Computed values

LiBa₂Al(CN₂)₄ (P2₁2₁2₁, #19) / DFT (r2SCAN) / electric field gradient V_zz at Li: -0.038 ×10²¹ V/m² / η of the EFG at Li: 0.96 / absolute value of eQV_zz/h at the lithium nucleus: 0.037 MHz / highest Li NQR frequency: 0.021 MHz / electric field gradient V_zz at Al: -0.79 ×10²¹ V/m² / η of the EFG at Al: 0.81
AgCuSnSe4 (Imma) / DFT (r2SCAN) / electric field gradient V_zz at Sn: -6.32 ×10²¹ V/m² / η of the EFG at Sn: 0.25
ScCoNi (Imma, #74) / DFT (r2SCAN) / electric field gradient V_zz at Sc: -0.64 ×10²¹ V/m² / η of the EFG at Sc: 0.51 / absolute value of eQV_zz/h at the scandium nucleus: 3.40 MHz / highest Sc NQR frequency: 0.708 MHz / electric field gradient V_zz at Co: -3.00 ×10²¹ V/m² / η of the EFG at Co: 0.75
SrCu4Zn8 (I4/mmm) / DFT (r2SCAN) / electric field gradient V_zz at Sr: 4.55 ×10²¹ V/m² / η of the EFG at Sr: 0.00 / absolute value of eQV_zz/h at the strontium nucleus: 33.6 MHz / highest Sr NQR frequency: 5.60 MHz / electric field gradient V_zz at Cu: -2.03 ×10²¹ V/m² / η of the EFG at Cu: 0.10
KSbOSe (Cc, #9) / r²SCAN+rVV10 / electric field gradient V_zz at K: 0.78 ×10²¹ V/m² / η of the EFG at K: 0.69 / absolute value of eQV_zz/h at the potassium nucleus: 1.14 MHz / highest K NQR frequency: 0.611 MHz / electric field gradient V_zz at Sb: -31.5 ×10²¹ V/m² / η of the EFG at Sb: 0.34
AcZn₃N₃ (P6₃/m, #176) / DFT (r2SCAN) / electric field gradient V_zz at Zn: 17.8 ×10²¹ V/m² / η of the EFG at Zn: 0.10 / absolute value of eQV_zz/h at the zinc nucleus: 52.6 MHz / highest Zn NQR frequency: 15.8 MHz / electric field gradient V_zz at Ac: -11.0 ×10²¹ V/m² / η of the EFG at Ac: 0.00
Rb₂CuAuBr₂Cl₄ (I4/mmm, #139) / r²SCAN+rVV10 / electric field gradient V_zz at Rb: 1.27 ×10²¹ V/m² / η of the EFG at Rb: 0.00 / absolute value of eQV_zz/h at the rubidium nucleus: 4.11 MHz / highest Rb NQR frequency: 2.06 MHz / electric field gradient V_zz at Cu: -3.98 ×10²¹ V/m² / η of the EFG at Cu: 0.00
Cs2KVF6 (R-3m) / r²SCAN+U / electric field gradient V_zz at F: 5.27 ×10²¹ V/m² / η of the EFG at F: 0.37
Sr₃CaSn₁₆ (Imm2, #44) / DFT (r2SCAN) / electric field gradient V_zz at Ca: 0.34 ×10²¹ V/m² / η of the EFG at Ca: 0.50 / absolute value of eQV_zz/h at the calcium nucleus: 0.339 MHz / highest Ca NQR frequency: 0.071 MHz
CoTi₆N₄ (Cmcm, #63) / DFT (r2SCAN) / electric field gradient V_zz at Co: 6.51 ×10²¹ V/m² / η of the EFG at Co: 0.68 / absolute value of eQV_zz/h at the cobalt nucleus: 66.1 MHz / highest Co NQR frequency: 13.5 MHz
Mg2PdZn (Cmcm) / DFT (r2SCAN) / electric field gradient V_zz at Mg: -1.24 ×10²¹ V/m² / η of the EFG at Mg: 0.98 / absolute value of eQV_zz/h at the magnesium nucleus: 5.96 MHz / highest Mg NQR frequency: 1.58 MHz / electric field gradient V_zz at Pd: 3.38 ×10²¹ V/m² / η of the EFG at Pd: 0.64
V₂Co₂GaSb (I-42d, #122) / DFT (r2SCAN) / electric field gradient V_zz at Sb: 2.78 ×10²¹ V/m² / η of the EFG at Sb: 0.00 / absolute value of eQV_zz/h at the antimony nucleus: 36.5 MHz / highest Sb NQR frequency: 11.0 MHz
NiCuBi (P4/nmm, #129) / DFT (r2SCAN) / electric field gradient V_zz at Ni: 1.79 ×10²¹ V/m² / η of the EFG at Ni: 0.00 / absolute value of eQV_zz/h at the nickel nucleus: 7.02 MHz / highest Ni NQR frequency: 3.51 MHz / electric field gradient V_zz at Cu: -0.07 ×10²¹ V/m² / η of the EFG at Cu: 0.00
Cu9Zn2Ga (P4/mmm) / DFT (r2SCAN) / electric field gradient V_zz at Zn: 0.30 ×10²¹ V/m² / η of the EFG at Zn: 0.00 / absolute value of eQV_zz/h at the zinc nucleus: 0.875 MHz / highest Zn NQR frequency: 0.262 MHz
CaRh2Sn (P4/mmm) / DFT (r2SCAN) / electric field gradient V_zz at Ca: 0.85 ×10²¹ V/m² / η of the EFG at Ca: 0.00 / absolute value of eQV_zz/h at the calcium nucleus: 0.837 MHz / highest Ca NQR frequency: 0.179 MHz / electric field gradient V_zz at Rh: -2.85 ×10²¹ V/m² / η of the EFG at Rh: 0.07
SrLa₂GeN₄ (Cmcm, #63) / DFT (r2SCAN) / electric field gradient V_zz at Sr: -2.06 ×10²¹ V/m² / η of the EFG at Sr: 0.75 / absolute value of eQV_zz/h at the strontium nucleus: 15.2 MHz / highest Sr NQR frequency: 2.41 MHz / electric field gradient V_zz at La: -2.79 ×10²¹ V/m² / η of the EFG at La: 0.44
Y12Co5Sb (Immm) / DFT (r2SCAN) / electric field gradient V_zz at Sb: 3.15 ×10²¹ V/m² / η of the EFG at Sb: 0.40 / absolute value of eQV_zz/h at the antimony nucleus: 41.3 MHz / highest Sb NQR frequency: 12.0 MHz
TlPd(SO₄)₂ (P-1, #2) / DFT (r2SCAN) / electric field gradient V_zz at Tl: 6.66 ×10²¹ V/m² / η of the EFG at Tl: 0.18 / electric field gradient V_zz at S: -2.61 ×10²¹ V/m² / η of the EFG at S: 0.82 / absolute value of eQV_zz/h at the sulfur nucleus: 4.38 MHz / highest S NQR frequency: 2.42 MHz
Ca₃Ag(CO₃)₄ (C2, #5) / DFT (r2SCAN) / electric field gradient V_zz at Ag: -6.24 ×10²¹ V/m² / η of the EFG at Ag: 0.40
K₃Ac₃ZrS₈ (R-3m, #166) / r²SCAN+rVV10 / electric field gradient V_zz at K: -1.30 ×10²¹ V/m² / η of the EFG at K: 0.57 / absolute value of eQV_zz/h at the potassium nucleus: 1.89 MHz / highest K NQR frequency: 0.997 MHz / electric field gradient V_zz at Ac: 23.1 ×10²¹ V/m² / η of the EFG at Ac: 0.27
lanthanum diantimonide (LaSb₂) (P2₁/c, #14) / r²SCAN+rVV10 / electric field gradient V_zz at La: -5.25 ×10²¹ V/m² / η of the EFG at La: 0.78 / absolute value of eQV_zz/h at the lanthanum nucleus: 26.1 MHz / highest La NQR frequency: 5.24 MHz
VMnGa (P6₃/mmc, #194) / DFT (r2SCAN) / electric field gradient V_zz at V: -1.63 ×10²¹ V/m² / η of the EFG at V: 0.00 / absolute value of eQV_zz/h at the vanadium nucleus: 2.05 MHz / highest V NQR frequency: 0.439 MHz / electric field gradient V_zz at Mn: 3.41 ×10²¹ V/m² / η of the EFG at Mn: 0.00
Nb₂Au₂Al (Cmmm, #65) / DFT (r2SCAN) / electric field gradient V_zz at Nb: -3.68 ×10²¹ V/m² / η of the EFG at Nb: 0.69 / absolute value of eQV_zz/h at the niobium nucleus: 28.5 MHz / highest Nb NQR frequency: 4.56 MHz / electric field gradient V_zz at Al: 2.07 ×10²¹ V/m² / η of the EFG at Al: 0.04
LaCo₆Zn₆ (Immm, #71) / DFT (r2SCAN) / electric field gradient V_zz at La: 5.93 ×10²¹ V/m² / η of the EFG at La: 0.97 / absolute value of eQV_zz/h at the lanthanum nucleus: 29.5 MHz / highest La NQR frequency: 5.68 MHz